Simulation summary

[r2SCAN] Cu3TiS4 [No. 215], substitutional Cl impurity at the S site, substitution level 1/16: substitution energy = -0.92 eV
[mBEEF] Ag2MgBa2 [No. 127], substitutional Ca impurity at the Mg site, substitution level 1/6: density of states within about 0.4 eV of the Fermi level = 0.702 states/eV per atom
[PBEsol] AlPd2Nb [No. 123], neutral Nb-on-Pd antisite defect, 32-atom supercell: density of states within about 0.4 eV of the Fermi level = 0.612 states/eV per atom
[rev-vdW-DF2] Ga2Au2CaSr(11-20) surface [No. 164], 9.1 Å thick layer: work function = 3.51 eV
[r2SCAN] Ti2Au2C [R-3m], (11-20) surface, 10.6 Å film: mean distance to the nearest neighbour = 2.329 Å, distance between the film's outermost nuclei = 9.142 Å, shortest distance between two atoms = 1.967 Å
[PBEsol] CdCu2Ca5 [No. 69], substitutional Na impurity at the Ca site (9-fold site), substitution level 1/20: density of states within about 0.4 eV of the Fermi level = 0.678 states/eV per atom
[r2SCAN] BaSi4O9 [No. 188], substitutional Co impurity at the Si site (6-fold site), substitution level 1/8: computed widest gap near the Fermi level = 2.489 eV, computed gap between filled and empty levels = 0.569 eV
[PET-OMat-S (machine-learned potential)] Sn2Pb5Se2Te5 [No. 8], substitutional Li impurity at the Pb site (site 2 of 5), substitution level 1/15: substitution energy = -0.76 eV